According to r2SCAN, rhombohedral Ti5Al2C2N (R-3m) has a density of states within about 0.4 eV of the Fermi energy of 0.375 states/eV per atom.
At the LDA level, hexagonal MgMn5Se6 (P-62m) shows a density of states within about 0.4 eV of the Fermi energy of 0.591 states/eV per atom, a spin polarization ratio near the Fermi energy of -31.71 % and a largest atomic spin magnetic moment of 4.215 μB.